MgTaPtAu in P4/mmm by DFT-r2SCAN (remark: doubtful) -> ΔE relative to the P4mm configuration 19.69 meV/atom
Ca2AlGaN2 in Pmma by DFT-PBEsol -> ΔE relative to the P4mm configuration 6.268 meV/atom
YCu2BiO2Se2 in Cm by PBEsol+U (remark: doubtful: it includes the strain energy of another functional's geometry) -> ΔE relative to the P4mm configuration 5.378 meV/atom
LuScNb2Si2 in Ima2 by DFT-HSE06 (remark: doubtful: it includes the strain energy of another functional's geometry) -> ΔE relative to the P4mm configuration -2.591 meV/atom
Tl2Ag2SeS in I-4m2 by DFT-PBEsol -> ΔE relative to the P4mm configuration -2.019 meV/atom
K2Mg2SbBi in P21/m by DFT-r2SCAN -> ΔE relative to the P4mm configuration -0.323 meV/atom
ZrV2WN2 in I-4m2 by DFT-HSE06 (remark: doubtful: it includes the strain energy of another functional's geometry) -> ΔE relative to the P4mm configuration -97.28 meV/atom
Sc2YAlN4 in Cmm2 by BLYP (remark: doubtful: it includes the strain energy of another functional's geometry) -> ΔE relative to the P4mm configuration -32.45 meV/atom